r2SCAN+rVV10 run on LaAuBi (No. 166) finished: ΔHf = -0.92 eV atom⁻¹
r2SCAN+rVV10 run on C9H9ClN4O (No. 2) finished: electron effective mass me* at 18° to [101] = 2.2 m_0, effective mass of electrons at an angle of 32° to the crystallographic a axis = 5.3 m_0, effective electron mass at 11° to the b* axis = 13 m_0
r²SCAN run on Cu2AgZn2Al2 (No. 12) finished: absolute value of eQV_zz/h at the aluminum nucleus = 0.938 MHz, highest ν_NQR(Al) = 0.281 MHz
r²SCAN run on L12 Mn3Ge (No. 221) finished: imaginary part of the interband dielectric function at 0.5 eV = 68, imaginary part of the interband dielectric function at 0.75 eV = 53, imaginary part of the interband dielectric function at 1 eV = 47, imaginary part of the interband dielectric function at 1.25 eV = 39, imaginary part of the interband dielectric function at 1.5 eV = 26, imaginary part of the interband dielectric function at 2 eV = 23
r²SCAN run on Hf3Mn2Al (No. 123) finished: Hf 5d projected DOS at the Fermi level (states/eV per Hf atom) = 0.29, Mn 3d projected DOS at the Fermi level (states/eV per Mn atom) = 0.80, Al 3p projected DOS at the Fermi level (states/eV per Al atom) = 0.25
r²SCAN run on Fe5Rh4Pd (No. 123) finished: product of resistivity and electron mean free path along the least favourable axis = 16.4 ×10⁻¹⁶ Ω m², transport spin polarization = 64 %
r2SCAN shifted to the HSE06 gap+SOC run on Sr2Bi2O5 (Ima2) finished: real part of the refractive index for E ∥ a at 589 nm = 2.44, refractive index for 589 nm light polarised parallel to the b-axis = 2.49, nc(589 nm) = 2.37
r2SCAN+rVV10 run on EuHI (No. 129) finished: net magnetization = 2.33 μB/atom
r2SCAN+U shifted to the HSE06 gap run on 4H-SrMnO3 finished: direct-transition absorption onset at α = 1 × 10⁴ cm⁻¹ = 3.81 eV, calculated onset energy in excess of the band gap Eg = 0.30 eV, direct-transition absorption onset at α = 10 × 10⁴ cm⁻¹ = 3.96 eV, α at 589 nm (direct transitions only) = 0.00 per μm, theoretical maximum power conversion efficiency of a 0.5 μm thick solar cell from direct absorption = 0.3 %
r²SCAN run on W2MnFe3 (No. 194) finished: DOS at EF = 0.76 per eV per atom
r²SCAN run on YCr4Al8 (I4/mmm) finished: main component Vzz of the EFG tensor at Y = 4.84 ×10²¹ V/m², Y-site field-gradient asymmetry parameter = 0.00, main component Vzz of the EFG tensor at Cr = -3.18 ×10²¹ V/m², Cr-site field-gradient asymmetry parameter = 0.22, absolute value of eQV_zz/h at the chromium nucleus = 11.5 MHz, highest ν_NQR(Cr) = 5.81 MHz
r²SCAN run on Ti2Ni2IrCuAl2 (No. 115) finished: average Ti Bader charge = 1.45 e, average Ni Bader charge = -1.13 e, average Ir Bader charge = -2.68 e, average Cu Bader charge = -1.33 e, average Al Bader charge = 1.69 e
r2SCAN+U run on SrMgCo(PO4)2 (No. 2) finished: bulk modulus B = 81 GPa
r2SCAN+U run on Li2CdCoF6 (No. 146) finished: conduction-band effective mass = 0.58 m_0
r²SCAN run on ZrTi2B6 (No. 191) finished: imaginary part of the interband dielectric function at 3 eV = 13, imaginary part of the interband dielectric function at 5 eV = 11
r²SCAN run on Ba3CuGa2 (C2/c) finished: Ba 5d projected DOS at the Fermi level (states/eV per Ba atom) = 0.89, Cu 3d projected DOS at the Fermi level (states/eV per Cu atom) = 0.10, Ga 4s projected DOS at the Fermi level (states/eV per Ga atom) = 0.018, Ga 4p projected DOS at the Fermi level (states/eV per Ga atom) = 0.49